formula & case & method & remark & result \\
\hline
non-crystalline In-Zn oxide of metal composition In:Zn = 1:5 & Zn atom (bonded to 3 O; to 4 O without the defect; 1.66 Å from the defect) at an O vacancy (charge 0; the missing O was bonded to 1 In and 3 Zn; nearest metals Zn at 1.7 Å, Zn at 1.8 Å, Zn at 2.1 Å, In at 2.2 Å and Zn at 2.9 Å) & r2SCAN & not checked against measurements; a learned potential made the glass; it may ionize in a larger cell; with the core hole its sign may differ & initial-state Zn 1s core-level binding energy shift relative to the Zn average in the defect-free film 0.62 eV; Zn 1s binding energy shift in the initial-state approximation, relative to the same atom without the defect 0.73 eV \\
zinc blende indium(III) arsenide & $\mathrm{Ca_{In}}$ defect, 1E20 defects/cc, defect charge -1, free-carrier scattering off & r²SCAN + T-matrix and Boltzmann transport & this method missed its lab check on dopants that give free carriers; the defect's scattering is probably a little low; the host's gap nearly or wholly closes in this functional & phonon thermal conductivity at 200 K 15.7 W/(m K); phonon thermal conductivity at 400 K 8.98 W/(m K); phonon thermal conductivity at 600 K 6.28 W/(m K) \\
α-germanium & $\mathrm{C_{Ge}}$ defect, growth conditions chosen to minimise the dopant's formation energy, chemical potentials of 0 eV (C) and 0 eV (Ge) referenced to the elements & r²SCAN with HSE06 band edges & an unsure finite-size correction; not checked against measurements & formation energy in the 0 charge state with the Fermi level at the valence band maximum 2.58 eV; formation energy (E$_F$ = E$_g$/2) 2.58 eV \\
isolated gold adatom on a two-layer pseudomorphic gold film on the (0001) surface of ruthenium & - & RPBE & not checked against measurements; the adatom is metastable, as it's lower once it enters or rearranges the surface; the added element's arrangement is assumed & activation energy for adatom hopping along the easiest direction 0.144 eV \\
single Ag adatom on the Pd(111) surface & - & RPBE & the same calculation in r2SCAN+rVV10 missed its lab check on barriers; the slab's magnetism may be an artefact & activation energy for adatom hopping along the easiest direction 0.072 eV \\
water attack facilitated by HF(aq) on the SiN_x model cluster Si(NH$_2$)$_3$-NH$_2$ with rupture of the Si–N bond & 1 M etchant, 3 more waters treated explicitly, associative channel & B3LYP-D4/C-PCM & this method missed its lab check; ωB97M-V's Si-N barriers are far below those from measured etch rates & Gibbs free energy increase at 25 °C between the two points that define the ωB97M-V barrier 50.8 kJ/mol \\
free pair of neutral krypton and rhenium atoms & lowest-lying state found, measured from the free-atom dissociation limit & scalar-relativistic ωB97M-V & not checked against measurements; lacks spin-orbit coupling, which matters here & pair interaction energy at an interatomic distance of 3 Å 0.297 eV; pair interaction energy at an interatomic distance of 3.25 Å 0.130 eV; pair interaction energy at an interatomic distance of 3.5 Å 0.043 eV; pair interaction energy at an interatomic distance of 3.75 Å 0.001 eV \\
gas-phase electron-impact dissociative ionization e + GaCl(PH$_3$) → Ga(PH$_3$)⁺ + Cl + 2e & - & CCSD(T)//ωB97X-D3(BJ) & not checked against measurements & thermodynamic energy threshold E$_{thr}$ at 0 K 10.01 eV \\